Computed values

formula & space group & case & theory & remark & result & observed \\
\hline
Ti2FePdSb2 & I-42d & at 2.5 GPa & HSE06 & - & unit-cell edge length a 5.974 Å; length of lattice vector c 11.79 Å; crystal density 7.916 g cm⁻³; average nearest-neighbor distance ⟨d$_{NN}$⟩ 2.537 Å; minimum first-shell coordination distance d$_{min}$ of Sb 2.531 Å; largest Sb–ligand distance in the first coordination shell 3.177 Å & - \\
Ni$_{2}$TeSe$_{6}$ & #162 & - & AM05 & - & mean atomic volume 20 Å^3/atom & - \\
HfZnGa2 & P4/mmm & - & r2SCAN & - & DOS within ~0.2 eV of E$_{F}$ 0.246 states/eV per atom; Fermi-surface average of v$_{F}$ 9.296 10⁵ m/s & - \\
GdMnSi (gadolinium manganese silicide) & #129 & -0.5% biaxial strain in the (100) plane & PET-OMat-S (machine-learned potential) & - & E(ε) − E(0) 0.276 meV atom⁻¹; mean biaxial stress (tension positive) -0.499 GPa & - \\
Pd-In-Pb compound Pd$_{2}$InPb$_{3}$ & #42 & - & PET-OMAD-S (machine-learned potential) & - & mean atomic volume 22 Å^3/atom & - \\
SiSn & #156 & -2.25% biaxial strain in the (0001) plane, other dimensions held & r2SCAN & - & computed VBM–CBM gap 0.6 eV & - \\
Ca-Y-Cu-Ga compound CaYCu$_{2}$Ga & #44 & - & PBEsol & - & lowest zone-center optical phonon frequency (negative if imaginary) 104.7 cm-1 & - \\
Ta-Nb compound TaNb$_{6}$ & #139 & +2.4% biaxial strain in the (001) plane, other dimensions held & HSE06 & - & E(ε) − E(0) 24.07 meV atom⁻¹; mean biaxial stress (tension positive) 8.654 GPa & - \\
CsGaTe$_{2}$ (cesium gallium telluride) & #40 & - & r2SCAN & - & hole conductivity effective mass (directional harmonic mean) 0.914 m_e & - \\
IrPd$_{2}$NiSi$_{4}$ (iridium palladium nickel silicide) & #6 & - & MACE-MPA-0 (machine-learned potential) & - & mean atomic volume 14 Å^3/atom & - \\
C$_{6}$Cl$_{8}$O$_{4}$ & #2 & - & r2SCAN+D3(BJ) & doubtful & hole conductivity effective mass (directional harmonic mean) 6.394 m_e & - \\
C$_{32}$H$_{34}$N$_{2}$O$_{2}$Se$_{2}$ & #2 & - & MS0 & - & hole conductivity effective mass (directional harmonic mean) 4.553 m_e & - \\
V$_{4}$N (vanadium nitride) & #221 & - & HSE06 & - & mean atomic volume 12 Å^3/atom & - \\
Ta$_{2}$MoO$_{8}$ (tantalum molybdenum oxide) & #35 & - & HSE06 & doubtful: it includes the strain energy of another functional's geometry & enthalpy of formation -2.6 eV atom⁻¹ & - \\
AlGaN2 & P3m1 & -1.2% uniaxial strain along [0001] & SCAN & - & hole conductivity effective mass (directional harmonic mean) 2.457 m_e; E(ε) − E(0) 1.911 meV atom⁻¹; applied uniaxial stress (σ > 0 for tension) -4.287 GPa & - \\
zinc-blende magnesium selenide & - & - & mBEEF & - & computed E$_{g}$ (direct) 3.795 eV & band gap 4.05 eV (zinc blende, 300 K) \\